Simulation summary

S2 Se2 Sn1 W1 (P3m1), vanadium-for-W substitution, 1-in-4 replacement by r2SCAN+rVV10 => near-Fermi-level density of states (DOS, window half-width ≈ 0.4 eV) 0.199 states/eV per atom
As1 Ga2 In1 P2 (Cm), neutral vacant P site (VP), 30-atom supercell, referenced to the pure elements by DFT-r2SCAN (remark: doubtful: it includes the strain energy of another functional's geometry) => energy of formation 3.4 eV
benitoite-type BaTiSi3O9, neutral Ti antisite on the Si site (TiSi), 28-atom supercell, referenced to the pure elements by DFT-r2SCAN => energy of formation -0.1 eV
matlockite-type BaFI (P4/nmm), (1 0 0) face, 9.2 Å thick film by DFT-PBE => electron affinity (EA) 0.9 eV
Sn2Si4C5Ge (Cm) by DFT (LDA) => ΔHf 0.4 eV per atom
LaCu2 (P6/mmm), (10-11) surface, 7.9 Å film by AM05 => workfunction 2.8 eV
zinc-blende AlAs (F-43m), neutral Al vacancy, 54-atom cell, As-rich by DFT-PBEsol (remark: doubtful: it includes the strain energy of another functional's geometry) => energy of formation 3.0 eV
In2PAs (R-3m), (11-20) surface, 9.8 Å film by DFT-PBEsol => near-Fermi-level density of states (DOS, window half-width ≈ 0.2 eV) 0.549 states/eV per atom